- InMgLa<sub>6</sub> (P4/mmm, #123): DFT-r2SCAN calculated density 5.71 g/cc, energy relative to competing phases 29 meV per atom, cohesive energy of the solid 3.67 eV/atom, N(E<sub>F</sub>) 0.85 per eV per atom
- Cu<sub>2</sub>LaBS<sub>4</sub> (P3<sub>1</sub>21, #152): DFT-r2SCAN mean atomic volume 17.8 Å^3/atom
- Al<sub>4</sub>GeSiTe<sub>2</sub> (I-4, #82): r2SCAN+rVV10 net magnetic moment μ 0.00 Bohr magnetons per atom
- In<sub>4</sub>MgON<sub>4</sub> (Cmc2<sub>1</sub>, #36): r2SCAN+rVV10 ΔE<sub>f</sub> -0.63 eV/atom
- Cu<sub>7</sub>Ge<sub>2</sub> (P-62m, #189): r2SCAN with the coupling to phonons γ (r2SCAN) 6.79 mJ/(mol K²)
- AgCrP2S6 (P-31c): DFT-r2SCAN bulk modulus 24 GPa
- AgPdMgNaSb<sub>2</sub> (Pmm2, #25): r2SCAN+rVV10 mean atomic volume 22.1 Å^3/atom
- half-Heusler HfCoSb (F-43m), gap: HSE06, wavelength: 248, period: 100, width: 30, height: 150: Meep, on r2SCAN with the gap of HSE06 wire grid polarizer contrast ratio at 248 nm 36.1 dB, WGP transmission T (λ = 248 nm) 45 %
- TiNb2 (P21/m): isotropic Eliashberg theory in r2SCAN superconducting critical temperature T<sub>c</sub> from the isotropic Eliashberg equations 12.8 K [measured: TiNb2 (Im-3m): superconducting temperature 9.3 K]
- TaS<sub>3</sub> (P-1, #2): vdW-DF3-opt2 net magnetic moment μ 0.00 Bohr magnetons per atom
- MoPb<sub>2</sub>O<sub>4</sub> (P-42<sub>1</sub>c, #114): r2SCAN+U, quasi-harmonic to first order directionally averaged coefficient of linear thermal expansion α<sub>L</sub> at 300 K from r2SCAN+U 6.7 ×10⁻⁶ K⁻¹, linear expansion coefficient α averaged over 300–1000 K using r2SCAN with a Hubbard U correction 7.7 ×10⁻⁶ K⁻¹, average Grüneisen parameter at 300 K (r2SCAN+U) 0.42, r2SCAN+U thermal pressure coefficient at 300 K 0.84 MPa/K
- ErSrS<sub>2</sub> (R-3m, #166): DFT-r2SCAN modulus of rigidity 50 GPa, elastic modulus 124 GPa